DFT results

Task: estimate the DFT (r2SCAN) result for AgCuAlF6 in P-31c.
Answer: ∂Eg/∂p -54.7 meV/GPa, calculated change in band gap per unit volumetric strain 2.77 eV, calculated volume deformation potential of the minimum direct band gap 2.52 eV, logarithmic volume derivative of the magnetic moment 0.20 and bulk modulus (K) 50.6 GPa

Task: estimate the DFT (r2SCAN) result for CrSn3(PO4)6 in R3.
Answer: ∂Eg/∂p 17.2 meV/GPa, calculated change in band gap per unit volumetric strain -1.05 eV, calculated volume deformation potential of the minimum direct band gap -0.92 eV and bulk modulus (K) 60.7 GPa

Task: estimate the DFT (r2SCAN) result for CaVSeO6 in P-31c.
Answer: ∂Eg/∂p -2.2 meV/GPa, calculated change in band gap per unit volumetric strain 0.24 eV, calculated volume deformation potential of the minimum direct band gap 0.34 eV, logarithmic volume derivative of the magnetic moment 0.17 and bulk modulus (K) 108 GPa

Q: What does r2SCAN+rVV10 give for C10H16O10Zn in P-1?
A: The ∂Eg/∂p is -56.7 meV/GPa, the calculated change in band gap per unit volumetric strain is 1.05 eV, the calculated volume deformation potential of the minimum direct band gap is 1.95 eV and the bulk modulus (K) is 18.5 GPa.

Task: estimate the DFT (r2SCAN) result for Cu2CdSiS4 in I-42m.
Answer: ∂Eg/∂p 56.1 meV/GPa, calculated change in band gap per unit volumetric strain -4.57 eV, calculated volume deformation potential of the minimum direct band gap -4.57 eV and bulk modulus (K) 81.4 GPa

Task: estimate the r2SCAN+rVV10 result for Sc2TeSe2 in Immm.
Answer: ∂Eg/∂p -98.9 meV/GPa, calculated change in band gap per unit volumetric strain 4.56 eV, calculated volume deformation potential of the minimum direct band gap 1.51 eV and bulk modulus (K) 46.1 GPa

Q: What does DFT (r2SCAN) give for SrZnHf2N4 in Cmcm?
A: The ∂Eg/∂p is -15.6 meV/GPa, the calculated change in band gap per unit volumetric strain is 2.69 eV, the calculated volume deformation potential of the minimum direct band gap is 2.54 eV and the bulk modulus (K) is 173 GPa.

Task: estimate the r2SCAN+rVV10 result for YAgSnTe3 in P21/m.
Answer: ∂Eg/∂p -75.8 meV/GPa, calculated change in band gap per unit volumetric strain 3.16 eV, calculated volume deformation potential of the minimum direct band gap 2.30 eV and bulk modulus (K) 41.7 GPa

Task: estimate the r2SCAN+rVV10 result for Ag3PTe4 in Pmn21.
Answer: ∂Eg/∂p 40.5 meV/GPa, calculated change in band gap per unit volumetric strain -1.66 eV, calculated volume deformation potential of the minimum direct band gap -1.66 eV and bulk modulus (K) 41.0 GPa

Task: estimate the r2SCAN+rVV10 result for Cu2MnSnTe2Se2 in C2.
Answer: ∂Eg/∂p 24.1 meV/GPa, calculated change in band gap per unit volumetric strain -1.37 eV, calculated volume deformation potential of the minimum direct band gap -1.37 eV, logarithmic volume derivative of the magnetic moment 0.13 and bulk modulus (K) 56.7 GPa

Task: estimate the r2SCAN+rVV10 result for Au2(Se6)(AsF6)2 in P-1.
Answer: ∂Eg/∂p -4.3 meV/GPa, calculated change in band gap per unit volumetric strain 0.12 eV, calculated volume deformation potential of the minimum direct band gap 0.85 eV and bulk modulus (K) 27.2 GPa

Q: What does r2SCAN+rVV10 give for VMoTe4 in P-6m2?
A: The ∂Eg/∂p is -37.7 meV/GPa, the calculated change in band gap per unit volumetric strain is 1.17 eV, the calculated volume deformation potential of the minimum direct band gap is -1.15 eV, the logarithmic volume derivative of the magnetic moment is 0.61 and the bulk modulus (K) is 31.2 GPa.

Task: estimate the r2SCAN+U result for Ba3Cr2O8 in C2.
Answer: ∂Eg/∂p -4.0 meV/GPa, calculated change in band gap per unit volumetric strain 0.31 eV, calculated volume deformation potential of the minimum direct band gap 0.20 eV, logarithmic volume derivative of the magnetic moment 0.14 and bulk modulus (K) 77.8 GPa

Q: What does DFT (r2SCAN) give for CaPtGeO6 in P-31c?
A: The ∂Eg/∂p is -6.5 meV/GPa, the calculated change in band gap per unit volumetric strain is 0.70 eV, the calculated volume deformation potential of the minimum direct band gap is 0.17 eV, the logarithmic volume derivative of the magnetic moment is 0.34 and the bulk modulus (K) is 106 GPa.

Q: What does r2SCAN+rVV10 give for copper(II) thiocyanate in P-1?
A: The ∂Eg/∂p is -86.9 meV/GPa, the calculated change in band gap per unit volumetric strain is 1.41 eV, the calculated volume deformation potential of the minimum direct band gap is 1.17 eV, the logarithmic volume derivative of the magnetic moment is 0.16 and the bulk modulus (K) is 16.2 GPa.

Task: estimate the r2SCAN+rVV10 result for C24H26N4 in P-1.
Answer: ∂Eg/∂p -48.6 meV/GPa, calculated change in band gap per unit volumetric strain 0.54 eV, calculated volume deformation potential of the minimum direct band gap 0.58 eV and bulk modulus (K) 11.2 GPa